DFT results

Formula & Symmetry & System & Functional & Remark & Result \\
\hline
NiAlGe(110) & F-43m, No. 216 & t_film = 3.9 Å & SG4 & doubtful: it includes the strain energy of another functional's geometry & surface energy 1.55 J m⁻² \\
C14 TiCr2(10-10) & - & t_film = 8.4 Å & DFT (r2SCAN) & - & surface energy 3.05 J m⁻² \\
RbVCl6(010) & C2/m, No. 12 & t_film = 13.8 Å & DFT (r2SCAN) & - & VBM depth below vacuum 7.50 eV \\
RbAuI4O12 & P1 & neutral Au interstitial, 36-atom cell, from the pure elements & MACE-MPA-0+D3(BJ) (machine-learned potential) & - & energy of formation 0.74 eV \\
NbNi2Al & P63/mmc, No. 194 & substitutional Zn on the Al site, sublattice concentration 1/8 & DFT (r2SCAN) & - & lattice parameter a 4.017 angstrom; unit-cell parameter c 7.667 angstrom; average nearest-neighbor distance at the 6-coordinate dopant site 2.428 angstrom; ΔV/V (per-atom volumes) -0.116 % \\
ordered Ga0.25Al0.75P0.75As0.25 & Amm2, No. 38 & neutral P-on-Al antisite defect (next to 1 As and 3 P), pure-element reservoirs, 32-atom supercell & PBEsol+D3(BJ) & doubtful: it includes the strain energy of another functional's geometry & energy of formation 2.76 eV \\
Ca6SeTe5 & C2/m & - & hybrid DFT (HSE06) & - & calculated largest energy gap near the Fermi level 2.457 eV; calculated HOMO-LUMO gap 2.457 eV \\
ZrTiSe4 & P2/m & Al substituting for Zr, 1 in 4 & optB88-vdW & doubtful: it includes the strain energy of another functional's geometry & ΔE_sub 2.43 eV \\
Bi2O2Te & I4/mmm & Lu substituting for Bi, 1 in 10 & DFT-PBEsol & - & N(E) within ~0.4 eV of E_F 0.050 states/eV per atom \\
KCdN3O6 & R3, No. 146 & neutral interstitial O, pure-element reservoirs, 33-atom supercell & DFT (LDA) & doubtful: it includes the strain energy of another functional's geometry & energy of formation -1.03 eV \\
PtPd2Al & Fmmm & Ni substituting for Al, 1 in 8 & DFT-PBEsol & - & ΔE_sub 3.17 eV \\
YbHgSn(11-20) & P63mc, No. 186 & t_film = 4.8 Å & HSEsol & doubtful: the cells may differ in a second way, such as a distortion that only some of them made, so their differences needn't come from the stated change & E_vac − E_F 4.08 eV \\
MnPd4Cu2Ni2 & Imm2 & - & DFT-PBEsol & doubtful: the average over energy may be far from the value at the Fermi level itself, and can even change the other way & N(E) within ~0.4 eV of E_F 1.097 states/eV per atom; electron spin polarization in an energy window around E_F -6.07 % \\
BiSbSSeTe & C2/m, No. 12 & - & rev-vdW-DF2 & - & formation energy -0.32 eV per atom \\
SrNi3Ge2 & P63/mmc & (10-10) surface, 6.9 Å film & hybrid DFT (HSE06) & - & E_vac − E_F 4.12 eV \\
SrLa2Ag2Al7 & C2/m, No. 12 & neutral vacant Al site (6-fold site), pure-element reservoirs, 36-atom supercell & r²SCAN+SOC & - & energy of formation 2.06 eV \\